DFT results

AlB<sub>4</sub>P<sub>3</sub>As<sub>2</sub> (#160), neutral aluminum vacancy, 70-atom host supercell, chemical potentials taken from the elemental phases
functional: hybrid DFT (HSE06)
remark: doubtful: it includes the strain energy of another functional's geometry
ΔE<sub>f</sub>: 1.0 eV

SrRh<sub>2</sub>Zn<sub>2</sub>(100) (#139), film 10.6 angstroms in thickness
functional: DFT (r2SCAN)
mean density of states in a window of roughly ±0.2 eV centred on E<sub>F</sub>: 0.581 states/eV per atom